hexagonal Sc₃Ru₃BP₂ (No. 189); r2SCAN; r2SCAN electron-phonon resistivity at 300 K in the lowest-resistivity direction, including any SOC correction 14.08 μΩ cm
monoclinic Ge₂TeS₂ (No. 9); r2SCAN+rVV10; density 3.44 g cm⁻³; E_compound − E_competing phases 159 meV atom⁻¹; cohesive energy of the solid 3.46 eV/atom
tetragonal Na₂CaP₄O₁₂ (No. 125); PBE0; total (electronic + ionic) dielectric constant 7.0
Sc3Pt4In (Pmma); r2SCAN; red-green coordinate a* minus yellow-blue coordinate b* -13.7